Compound	Space group	Theory	Incompressibility [GPa]
CaPd(PO4)2	P-3	r2SCAN meta-GGA	72
Hf2MnPd	P4/mmm, No. 123	r2SCAN meta-GGA	170